DFT results

Q: What does PET-OMAD-S (machine-learned potential) give for Ba3STeSe (P2/c) (superlattice with 2/2 periodicity)?
A: The shear modulus (Hill average) is 20.74 GPa, the Young's modulus (Hill average) is 52.47 GPa, the Poisson's ratio (Hill average) is 0.265, the longitudinal speed of sound in a polycrystal is 3.610 km/s, the transverse speed of sound in a polycrystal is 2.041 km/s and the elastic Debye temperature is 204.4 K.

Task: estimate the OFR2 result for Ni4CuAu (P-3m1) (superlattice with 1/1 periodicity) (remark: doubtful: it includes the strain energy of another functional's geometry).
Answer: formation energy 0.16 eV per atom

Q: What does AM05 give for V2Ru3Ir3 (R-3m) (superlattice with 1/1 periodicity) (remark: doubtful: it includes the strain energy of another functional's geometry)?
A: The formation energy is -0.31 eV per atom.

Task: estimate the PBEsol result for YErPd2As2P2 (P4mm) (superlattice with 1/1 periodicity).
Answer: magnetic moment 0.30 μB per atom

Task: estimate the RPA@r²SCAN result for VMn2 (I4/mmm).
Answer: formation energy -0.11 eV per atom

Q: What does revTPSS give for TaVPd (P4mm) (1 + 1 superlattice)?
A: The reflectance at 589 nm is 58.36 %, the extinction coefficient at 589 nm is 3.658, the refractive index at 193 nm is 1.204 and the extinction coefficient at 193 nm is 2.547.

Task: estimate the HSE06 result for Hf4Os2Al3In3 (P-3m1) (superlattice with 2/2 periodicity).
Answer: density of states within about 0.4 eV of the Fermi level 0.480 states/eV per atom

Q: What does PBEsol give for B1 KBr?
A: The mean electronic relative permittivity is 2.617, the long-wavelength refractive index (mean over directions) is 1.618 and the birefringence (extraordinary less ordinary index) is 0.000.
As measured, it has an electronic permittivity of 2.36 (298 K) and a refractive index of 1.54 (IR window material).

Task: estimate the PBEsol result for Fe6SiGe (P-4m2) (superlattice with 2/2 periodicity).
Answer: density 8.000 g/cm³, mean distance to the nearest neighbour 2.300 Å, lattice constant a 4.488 Å, lattice constant c 8.980 Å, mean distance from Si to its 12 nearest neighbours 2.496 Å and mean distance from Ge to its 12 nearest neighbours 2.523 Å

Task: estimate the r2SCAN result for HfZrRu2N4 (P2/m) (remark: doubtful).
Answer: hole mass (harmonic mean over directions) 0.685 m_e

Q: What does PBEsol give for Nb5Ru (C2/m)?
A: The density of states within about 0.4 eV of the Fermi level is 0.721 states/eV per atom.

Task: estimate the vdW-DF2 result for Cr2TiTe4 (C2/m) (remark: doubtful: it includes the strain energy of another functional's geometry).
Answer: formation energy -0.26 eV per atom